LAK on r2SCAN geometries gives an O atom (bonded to 4 Zn; 3.86 Å from the defect) at interstitial H (charge -1; as a hydroxyl; nearest metals Ga at 2.4 Å, Ga at 2.6 Å, Zn at 2.6 Å, Zn at 2.8 Å and Zn at 3.0 Å) in amorphous Ga-Zn oxide (Ga:Zn = 1:2) (remark: such values missed their lab check; a learned potential made the glass; metals trap two of the electrons, and in HSE06 such forms are almost never as stable as charge +1) a nuclear quadrupole coupling constant C_Q of ¹⁷O of 1.24 MHz. r2SCAN predicts that an O atom (bonded to 2 In and 1 Ga at 1.96 to 2.11 Å) in amorphous multicomponent oxide with In, Ga and Zn cations in a mole ratio of 4:1:1 (non-defective cell, melt-quench realization 6) (remark: such values missed their lab check; a learned potential made the glass) has a nuclear quadrupole coupling constant C_Q of ¹⁷O of 3.17 MHz and a quadrupolar asymmetry parameter ηQ of 0.28. HSE06 on r2SCAN geometries predicts that an O atom (bonded to 2 In and 2 Zn; to 2 In and 1 Zn without the defect; 3.04 Å from the defect) at two interstitial H from a split H2 (charge 0; as one H on metal and a hydroxyl; the metals nearest to either H are Zn at 1.6 Å, Ga at 2.5 Å, Zn at 2.5 Å, Ga at 3.2 Å and In at 3.7 Å) in InGaZnO4 (amorphous, low density, 4.75 g/cm³) (remark: such values missed their lab check; a learned potential made the glass; the sign means little, as η is near 1) has a nuclear quadrupole coupling constant C_Q of ¹⁷O of -2.54 MHz. HSE06 on r2SCAN geometries predicts that an O atom (bonded to 1 In and 2 Ga at 1.85 to 2.17 Å) in a-In-Ga-O (cation ratio In:Ga = 2:1) (non-defective cell, melt-quench realization 6) (remark: such values missed their lab check; a learned potential made the glass) has a nuclear quadrupole coupling constant C_Q of ¹⁷O of 6.11 MHz. HSE06 on r2SCAN geometries gives an O atom (bonded to 1 In and 2 Ga; to 2 In and 2 Ga without the defect; 2.29 Å from the defect) at an O vacancy holding one H (charge +1; as H on metal; the missing O was bonded to 2 In and 2 Ga; nearest metals Ga at 1.9 Å, Ga at 2.4 Å, In at 2.4 Å, In at 2.8 Å and In at 3.4 Å) in amorphous multicomponent oxide with In, Ga and Zn cations in a mole ratio of 2:3:1 (remark: such values missed their lab check; a learned potential made the glass) a nuclear quadrupole coupling constant C_Q of ¹⁷O of 5.87 MHz. HSE06 on r2SCAN geometries predicts that an O atom (bonded to 3 Ga; 3.90 Å from the defect) at an O vacancy holding two H (charge +2; as one H on metal and a hydroxyl; the missing O was bonded to 2 Ga and 1 Zn; nearest metals Ga at 1.8 Å, Ga at 2.1 Å, Zn at 2.5 Å, Ga at 2.9 Å and Ga at 3.1 Å) in a-Ga-Zn-O (cation ratio Ga:Zn = 5:1) (remark: such values missed their lab check; a learned potential made the glass) has a nuclear quadrupole coupling constant C_Q of ¹⁷O of 6.02 MHz. HSE06 on r2SCAN geometries predicts that an O atom (bonded to 1 Ga and 3 Zn at 1.83 to 2.44 Å) in a-Ga-Zn-O (cation ratio Ga:Zn = 1:5) (non-defective cell, melt-quench realization 7) (remark: such values missed their lab check; a learned potential made the glass) has a nuclear quadrupole coupling constant C_Q of ¹⁷O of 3.66 MHz. HSE06 on r2SCAN geometries predicts that an O atom (bonded to 3 In and 1 Zn; 3.42 Å from the defect) at an O vacancy (charge 0; the missing O was bonded to 3 In; nearest metals In at 1.6 Å, In at 1.7 Å, In at 2.0 Å and In at 3.8 Å) in amorphous In-Zn oxide (In:Zn = 5:1) (remark: such values missed their lab check; a learned potential made the glass) has a nuclear quadrupole coupling constant C_Q of ¹⁷O of 2.37 MHz. r2SCAN gives an O atom (bonded to 1 In and 2 Ga at 1.84 to 2.12 Å) in amorphous multicomponent oxide with In, Ga and Zn cations in a mole ratio of 3:2:1 (non-defective cell, melt-quench realization 7) (remark: such values missed their lab check; a learned potential made the glass) a nuclear quadrupole coupling constant C_Q of ¹⁷O of 4.48 MHz and a quadrupolar asymmetry parameter ηQ of 0.52. HSE06 on r2SCAN geometries predicts that an O atom (bonded to 3 Ga; 3.10 Å from the defect) at an O vacancy with one H 3.0 Å away (charge -1; as H on metal; the missing O was bonded to 3 Ga; the metals nearest to the vacant site are Ga at 1.0 Å, Ga at 1.8 Å, Ga at 2.5 Å, Ga at 3.0 Å and Ga at 3.2 Å) in amorphous form of Ga2O3 (remark: such values missed their lab check; a learned potential made the glass; metals trap two of the electrons; includes a lasting rearrangement of the glass) has a nuclear quadrupole coupling constant C_Q of ¹⁷O of 3.57 MHz. LAK on r2SCAN geometries gives an O atom (bonded to 1 In, 1 Ga and 2 Zn; 3.32 Å from the defect) at interstitial H (charge +1; as a hydroxyl; nearest metals In at 2.6 Å, Zn at 2.7 Å, In at 2.8 Å, Zn at 2.9 Å and In at 3.0 Å) in amorphous In-Ga-Zn oxide (In:Ga:Zn = 1:2:1) (remark: such values missed their lab check; a learned potential made the glass; the sign means little, as η is near 1) a nuclear quadrupole coupling constant C_Q of ¹⁷O of -3.21 MHz. HSE06 on r2SCAN geometries gives an O atom (neighbours Zn at 1.90 Å (which has 4 O), Zn at 2.02 Å (4 O), Zn at 2.04 Å (4 O), In at 2.07 Å (5 O); 2.38 Å from the defect) at an O vacancy (charge +2; the missing O was bonded to 2 In and 2 Zn; nearest metals Zn at 2.3 Å, Zn at 2.4 Å, In at 2.5 Å, In at 2.6 Å and Zn at 2.9 Å) in amorphous In-Zn oxide (In:Zn = 1:3) (remark: such values missed their lab check; a learned potential made the glass) a nuclear quadrupole coupling constant C_Q of ¹⁷O of -2.24 MHz and a quadrupolar asymmetry parameter ηQ of 0.42. HSE06 on r2SCAN geometries predicts that an O atom (bonded to 3 Ga and 1 Zn; 3.41 Å from the defect) at an O vacancy holding one H (charge +1; as H on metal; the missing O was bonded to 2 Ga and 2 Zn; nearest metals Ga at 1.7 Å, Ga at 2.2 Å, Zn at 2.5 Å, Zn at 2.5 Å and Zn at 2.9 Å) in a-Ga-Zn-O (cation ratio Ga:Zn = 2:1) (remark: such values missed their lab check; a learned potential made the glass) has a nuclear quadrupole coupling constant C_Q of ¹⁷O of -1.70 MHz. HSE06 on r2SCAN geometries predicts that an O atom (bonded to 1 Ga and 3 Zn; 3.06 Å from the defect) at interstitial H (charge -1; as H on metal; nearest metals Zn at 1.6 Å, Zn at 1.8 Å, Zn at 2.7 Å, Zn at 3.0 Å and Ga at 3.1 Å) in amorphous multicomponent oxide with In, Ga and Zn cations in a mole ratio of 1:1:4 (remark: such values missed their lab check; a learned potential made the glass; usually not the lowest form at this charge) has a nuclear quadrupole coupling constant C_Q of ¹⁷O of 3.30 MHz. r2SCAN gives an O atom (neighbours Zn at 1.90 Å (which has 2 O), Zn at 1.96 Å (4 O), Zn at 2.03 Å (5 O), Zn at 2.08 Å (4 O); 2.83 Å from the defect) at an O vacancy (charge 0; the missing O was bonded to 1 In and 2 Zn; nearest metals Zn at 1.2 Å, In at 1.8 Å, Zn at 2.5 Å, Zn at 3.3 Å and Zn at 3.3 Å) in amorphous multicomponent oxide with In, Ga and Zn cations in a mole ratio of 2:1:3 (remark: such values missed their lab check; a learned potential made the glass) a nuclear quadrupole coupling constant C_Q of ¹⁷O of 1.64 MHz and a quadrupolar asymmetry parameter ηQ of 0.41. LAK on r2SCAN geometries gives an O atom (bonded to 2 Ga and 1 Zn; 2.53 Å from the defect) at an O vacancy with one H 2.4 Å away (charge -1; as H on metal; the missing O was bonded to 1 Ga and 2 Zn; the metals nearest to the vacant site are Ga at 1.4 Å, Zn at 1.6 Å, Zn at 1.7 Å, Ga at 3.3 Å and Ga at 3.4 Å) in a-Ga-Zn-O (cation ratio Ga:Zn = 1:1) (remark: such values missed their lab check; a learned potential made the glass; metals trap two of the electrons) a nuclear quadrupole coupling constant C_Q of ¹⁷O of 3.15 MHz. r2SCAN predicts that an O atom (bonded to 2 In and 1 Ga; 1.91 Å from the defect) at interstitial H (charge -1; as a hydroxyl; nearest metals In at 2.4 Å, In at 2.7 Å, In at 2.8 Å, Ga at 2.9 Å and In at 3.4 Å) in amorphous In-Ga-Zn oxide (In:Ga:Zn = 10:1:1) (remark: such values missed their lab check; a learned potential made the glass; the structure isn't a minimum in HSE06; it may ionize in a larger cell; metals trap two of the electrons, and in HSE06 such forms are almost never as stable as charge +1; includes a lasting rearrangement of the glass) has a nuclear quadrupole coupling constant C_Q of ¹⁷O of 5.33 MHz and a quadrupolar asymmetry parameter ηQ of 0.41. r2SCAN predicts that an O atom (bonded to 2 Ga and 1 Zn; 1.61 Å from the defect) at interstitial H (charge +1; as a hydroxyl; nearest metals Zn at 2.5 Å, Ga at 2.5 Å, Ga at 2.6 Å, Zn at 2.6 Å and Ga at 2.7 Å) in amorphous In-Ga-Zn oxide (In:Ga:Zn = 1:4:1) (remark: such values missed their lab check; a learned potential made the glass) has a nuclear quadrupole coupling constant C_Q of ¹⁷O of 4.10 MHz and a quadrupolar asymmetry parameter ηQ of 0.88. LAK on r2SCAN geometries gives an O atom (bonded to 4 Zn; 3.00 Å from the defect) at interstitial H (charge -1; as H on metal; nearest metals Zn at 1.7 Å, Zn at 1.7 Å, Zn at 2.9 Å, Zn at 3.1 Å and Zn at 3.2 Å) in a-In-Zn-O (cation ratio In:Zn = 1:5) (remark: such values missed their lab check; a learned potential made the glass; usually not the lowest form at this charge) a nuclear quadrupole coupling constant C_Q of ¹⁷O of 2.61 MHz. LAK on r2SCAN geometries gives an O atom (bonded to 2 In, 1 Ga and 1 Zn; 3.11 Å from the defect) at an O vacancy (charge +2; the missing O was bonded to 2 In and 1 Ga; nearest metals In at 1.4 Å, In at 2.5 Å, Zn at 2.9 Å, Ga at 3.0 Å and Zn at 3.3 Å) in amorphous In-Ga-Zn oxide (In:Ga:Zn = 5:1:3) (remark: such values missed their lab check; a learned potential made the glass; includes a lasting rearrangement of the glass; the sign means little, as η is near 1) a nuclear quadrupole coupling constant C_Q of ¹⁷O of -3.62 MHz. r2SCAN gives an O atom (bonded to 2 In and 1 Ga; 2.82 Å from the defect) at an O vacancy (charge 0; the missing O was bonded to 1 In and 3 Ga; nearest metals Ga at 1.6 Å, Ga at 1.7 Å, Ga at 2.3 Å, In at 2.7 Å and Ga at 3.2 Å) in a-In-Ga-O (cation ratio In:Ga = 1:2) (remark: such values missed their lab check; a learned potential made the glass) a nuclear quadrupole coupling constant C_Q of ¹⁷O of 5.10 MHz and a quadrupolar asymmetry parameter ηQ of 0.11. r2SCAN predicts that an O atom (bonded to 2 In and 1 Ga; 2.91 Å from the defect) at an O vacancy (charge 0; the missing O was bonded to 1 In and 2 Ga; nearest metals In at 1.6 Å, Ga at 1.7 Å, Ga at 2.2 Å, Zn at 3.4 Å and Zn at 3.5 Å) in amorphous multicomponent oxide with In, Ga and Zn cations in a mole ratio of 2:1:1 (remark: such values missed their lab check; a learned potential made the glass) has a nuclear quadrupole coupling constant C_Q of ¹⁷O of 5.06 MHz and a quadrupolar asymmetry parameter ηQ of 0.22. HSE06 on r2SCAN geometries gives an O atom (bonded to 4 Zn at 1.96 to 2.04 Å) in amorphous multicomponent oxide with In, Ga and Zn cations in a mole ratio of 1:3:6 (non-defective cell, melt-quench realization 5) (remark: such values missed their lab check; a learned potential made the glass) a nuclear quadrupole coupling constant C_Q of ¹⁷O of -2.31 MHz. r2SCAN predicts that an O atom (bonded to 4 In; 2.73 Å from the defect) at an O vacancy with one H 2.5 Å away (charge -1; as H on metal; the missing O was bonded to 3 In; the metals nearest to the vacant site are In at 1.7 Å, In at 2.0 Å, In at 2.5 Å, In at 3.3 Å and In at 4.0 Å) in amorphous form of In2O3 (remark: such values missed their lab check; a learned potential made the glass; it may ionize in a larger cell; metals trap two of the electrons, and in HSE06 such forms are almost never as stable as charge +1) has a nuclear quadrupole coupling constant C_Q of ¹⁷O of -2.17 MHz and a quadrupolar asymmetry parameter ηQ of 0.85. LAK on r2SCAN geometries gives an O atom (bonded to 1 In and 2 Ga; 2.62 Å from the defect) at an O vacancy (charge +2; the missing O was bonded to 1 In and 3 Ga; nearest metals Ga at 2.2 Å, Ga at 2.3 Å, Ga at 2.3 Å, In at 2.7 Å and Ga at 3.0 Å) in amorphous In-Ga oxide (In:Ga = 1:1) (remark: such values missed their lab check; a learned potential made the glass) a nuclear quadrupole coupling constant C_Q of ¹⁷O of 3.71 MHz. HSE06 on r2SCAN geometries gives an O atom (bonded to 2 In and 2 Zn at 1.96 to 2.24 Å) in a-In-Zn-O (cation ratio In:Zn = 1:2) (non-defective cell, melt-quench realization 5) (remark: such values missed their lab check; a learned potential made the glass) a nuclear quadrupole coupling constant C_Q of ¹⁷O of -1.83 MHz. HSE06 on r2SCAN geometries predicts that an O atom (bonded to 3 Ga; 3.13 Å from the defect) at an O vacancy (charge 0; the missing O was bonded to 3 Ga; nearest metals Ga at 1.5 Å, Ga at 2.0 Å, Ga at 2.1 Å, In at 3.5 Å and Ga at 3.7 Å) in a-In-Ga-O (cation ratio In:Ga = 1:5) (remark: such values missed their lab check; a learned potential made the glass) has a nuclear quadrupole coupling constant C_Q of ¹⁷O of 5.60 MHz. LAK on r2SCAN geometries gives an O atom (bonded to 2 In and 1 Zn; 2.94 Å from the defect) at an O vacancy (charge +2; the missing O was bonded to 2 In and 1 Zn; nearest metals In at 2.2 Å, In at 2.3 Å, Zn at 2.5 Å, Zn at 2.9 Å and Ga at 3.5 Å) in amorphous multicomponent oxide with In, Ga and Zn cations in a mole ratio of 2:1:2 (remark: such values missed their lab check; a learned potential made the glass) a nuclear quadrupole coupling constant C_Q of ¹⁷O of 5.01 MHz. r2SCAN predicts that an O atom (bonded to 2 In and 2 Zn; 3.44 Å from the defect) at interstitial H (charge +1; as a hydroxyl; nearest metals Zn at 2.5 Å, Zn at 2.5 Å, Zn at 2.5 Å, In at 2.7 Å and In at 2.8 Å) in a-In-Zn-O (cation ratio In:Zn = 1:1) (remark: such values missed their lab check; a learned potential made the glass; includes a lasting rearrangement of the glass) has a nuclear quadrupole coupling constant C_Q of ¹⁷O of 2.05 MHz and a quadrupolar asymmetry parameter ηQ of 0.16. r2SCAN predicts that an O atom (bonded to 3 In at 2.02 to 2.18 Å) in amorphous In-Ga-Zn oxide (In:Ga:Zn = 3:1:1) (defect-free, quenched sample 5) (remark: such values missed their lab check; a learned potential made the glass) has a nuclear quadrupole coupling constant C_Q of ¹⁷O of 2.97 MHz and a quadrupolar asymmetry parameter ηQ of 0.26. LAK on r2SCAN geometries predicts that an O atom (neighbours Ga at 1.93 Å (which has 4 O), In at 2.20 Å (5 O), In at 2.37 Å (5 O), In at 2.42 Å (6 O); 3.18 Å from the defect) at an O vacancy (charge 0; the missing O was bonded to 2 In and 2 Ga; nearest metals Ga at 1.7 Å, In at 2.3 Å, Ga at 2.4 Å, In at 2.5 Å and Ga at 3.5 Å) in a-In-Ga-O (cation ratio In:Ga = 3:1) (remark: such values missed their lab check; a learned potential made the glass; the structure isn't a minimum in HSE06; it may ionize in a larger cell) has a nuclear quadrupole coupling constant C_Q of ¹⁷O of 2.70 MHz and a quadrupolar asymmetry parameter ηQ of 0.72. HSE06 on r2SCAN geometries gives an O atom (bonded to 1 In and 3 Zn; 2.62 Å from the defect) at an O vacancy holding one H (charge -1; as H on metal; the missing O was bonded to 2 In and 2 Zn; nearest metals Zn at 1.7 Å, Zn at 2.0 Å, In at 2.1 Å, In at 2.1 Å and In at 3.1 Å) in amorphous multicomponent oxide with In, Ga and Zn cations in a mole ratio of 1:1:2 (remark: such values missed their lab check; a learned potential made the glass; it may ionize in a larger cell; metals trap two of the electrons, and in HSE06 such forms are almost never as stable as charge +1) a nuclear quadrupole coupling constant C_Q of ¹⁷O of 1.22 MHz.